First-principles data

rev-vdW-DF2 gives NH3 adsorbed on Ru(10-15) precovered with 0.6 cymene per nm² (1.69 nm² cell, cymene: p-cymene) (remark: this method missed its lab check on clean surfaces; the search may have missed a lower arrangement of the layer; the clean surface's cell may differ in width) a change in adsorption energy from the clean surface (positive if weaker) of 0.14 eV.
optB88-vdW//rev-vdW-DF2 gives ScCp3 adsorbed on Al/Sc-terminated Al3Sc(111) precovered with 6.9 CH3 per nm² (2.03 nm² cell) (remark: the same calculation in rev-vdW-DF2 missed its lab check on clean surfaces; it binds differently on the clean surface) a change in adsorption energy from the clean surface (positive if weaker) of 0.67 eV.
optB88-vdW//rev-vdW-DF2 predicts that HCHO_ad on the rhodium (111) facet already bearing Cp ligands at a surface density of 1.9 nm⁻² (1.57 nm² surface supercell) (remark: the same calculation in rev-vdW-DF2 missed its lab check on clean surfaces; the clean surface's cell may differ in width) has a change in adsorption energy from the clean surface (positive if weaker) of -0.02 eV.
optB88-vdW//rev-vdW-DF2 predicts that Ir(CH2CHCH2)3 on CO-precovered Ir(111) (5.6 CO/nm²) (1.61 nm² surface supercell) (remark: the same calculation in rev-vdW-DF2 missed its lab check on clean surfaces; it binds differently on the clean surface) has a change in adsorption energy from the clean surface (positive if weaker) of -0.02 eV.
optB88-vdW//rev-vdW-DF2 gives Zn-precovered Mo(110) (14.3 Zn per nm²) with adsorbed MoO2F2 (1.12 nm² surface supercell) (remark: the same calculation in rev-vdW-DF2 missed its lab check on clean surfaces; it may split as it lands) a change in adsorption energy from the clean surface (positive if weaker) of 2.84 eV.
RPBE//rev-vdW-DF2 predicts that SiH3 adsorbed on Si-terminated MnP-type RhSi(011) (axes b < a < c) precovered with 4.4 CH2CHCH2 per nm² (1.58 nm² surface supercell) (remark: the same calculation in rev-vdW-DF2 missed its lab check on clean surfaces; an adsorbed state may be short-lived) has a change in adsorption energy from the clean surface (positive if weaker) of 0.86 eV.
rev-vdW-DF2 gives SiCl4 on Co/Si-terminated CoSi(100) with 13.7 preadsorbed Si atoms per nm² (1.17 nm² surface supercell) (remark: this method missed its lab check on clean surfaces; it binds differently on the clean surface) a change in adsorption energy from the clean surface (positive if weaker) of 0.19 eV.
rev-vdW-DF2 gives Al(CH3)2Cl on Al-terminated θ-CuAl2(001) with 6.8 preadsorbed I atoms per nm² (1.46 nm² surface supercell) (remark: this method missed its lab check on clean surfaces; it binds differently on the clean surface) a change in adsorption energy from the clean surface (positive if weaker) of 0.75 eV.
RPBE//rev-vdW-DF2 gives SiH3SiH2 on Si-terminated CoSi2(111) with a preadsorbed PF3 density of 1.8 × 10¹⁴ cm⁻² (1.12 nm² surface supercell) (remark: the same calculation in rev-vdW-DF2 missed its lab check on clean surfaces; an adsorbed state may be short-lived; a bond is so stretched that an adsorbate may be little more than its pieces) a change in adsorption energy from the clean surface (positive if weaker) of 0.37 eV.
r²SCAN+rVV10//rev-vdW-DF2 predicts that SiH2Cl2 adsorbed on Si-terminated Mo3Si(110) precovered with 17.7 Mo per nm² (1.35 nm² surface supercell) (remark: the same calculation in rev-vdW-DF2 missed its lab check on clean surfaces; an adsorbed state may be short-lived; it may split as it lands; it binds differently on the clean surface) has a change in adsorption energy from the clean surface (positive if weaker) of 0.27 eV.